Simulation summary

Formula  Symmetry  Case  experimental value  Method  Result
TaWN2  P-6m2  (11-20) surface, 8.7 Å film  -  GGA-PBE  average nearest-neighbor distance ⟨d<sub>NN</sub>⟩ 2.127 Å; film thickness t from the outermost nuclear positions 7.184 Å; closest atom–atom distance 2.039 Å
TiBiAl<sub>2</sub>O<sub>6</sub>  R3  -  -  r²SCAN  density of states N(E) averaged over approximately E<sub>F</sub> ± 0.4 eV 0.354 states/eV per atom; near-E<sub>F</sub> spin polarization 99.77 %; largest local magnetic moment (spin contribution) 0.867 μB
BaSrScTaO<sub>6</sub>  F-43m  -  -  r²SCAN  volume 14 Å3/atom
ZrGeSi<sub>4</sub>N<sub>8</sub>  F-43m  -  -  GGA-PBEsol  bulk elastic modulus 259 GPa
galena (PbS)  Fm-3m  (001) slab, 11.8 Å film  PbS (Fm-3m): ionisation energy 5 eV (photoemission threshold)  GGA-PBEsol  ionization potential 4.4 eV
ordered BiBr<sub>2.5</sub>Cl<sub>0.5</sub>  -  ultrathin sheet  -  r²SCAN  calculated E<sub>gap</sub> 3.4 eV
δ′-Ti<sub>2</sub>N  -  (001) slab, 8.8 Å film  -  LDA  E<sub>surf</sub> 2.4 J/m^2
NbW<sub>3</sub>S<sub>8</sub>  Cm  ultrathin sheet, 2 layers  -  r²SCAN+rVV10  workfunction 6.0 eV